Simulation summary

We ran DFT-PBE on ζ-Fe2N-type V₂C and found that its calculated energy band gap is 0.00 eV. When VC0.5 (alloy, orthorhombic, Pbcn) is measured, the band gap is 0 eV (a metal, no gap).
We ran DFT (r2SCAN) on KLiTe in P63/mmc and found that its volumetric mass density is 3.08 g cm⁻³, its decomposition energy ΔE_d (compound minus competing phases) is 40 meV per atom and its E_coh is 2.79 eV per atom.
We ran DFT-PBEsol on HfEu₂O₅ in Imm2, orthorhombic and found that its f → unoccupied band transition energy within Hubbard-I is 7.9 eV.
When MnMg₂LiH₆ in Fm3̄m, cubic is calculated with hybrid DFT (HSE06), the calculated energy band gap is 3.79 eV.
We ran DFT-PBE on RhLa in Cmcm, orthorhombic and found that its average volume per atom is 23.9 A^3/atom.
When Y3FeCrN5 in Imm2 is calculated with DFT (r2SCAN), the largest atomic magnetic moment is 2.28 μB, the magnetisation μ_0M is 0.00 T and the abs((N_↑ − N_↓)/(N_↑ + N_↓)) at E_F is 0.0 %.
When Ag₂Tl₂ICl₃ in Fmm2, orthorhombic is calculated with r2SCAN+rVV10, the rigidity modulus is 7 GPa and the Young's modulus E is 20 GPa.
When BiNaCs₂O₃ in R3m, rhombohedral is calculated with HSEsol, the net magnetization is 0.00 μB per atom.